Crystal; Symmetry; Case; Functional; Result
Pb3CdTe4; P-43m, #215; constrained to the Pb3ZnTe4 lattice; PBE0; computed VBM–CBM gap 1.3 eV
PtCo3Ga4; R3, #146; constrained to the PtPd3Ga4 lattice; GGA-PBEsol; "density of electronic states g(E) within roughly 0.2 eV on either side of the Fermi level 0.853 states/eV per atom; spin polarization P close to the Fermi level -45.54 %; highest spin magnetic moment among all atomic sites 0.941 Bohr magnetons"